Simulation summary

Q: What does r²SCAN give for LaGa6Al (P4/mmm)?
A: The energy of formation is -0.4 eV/atom.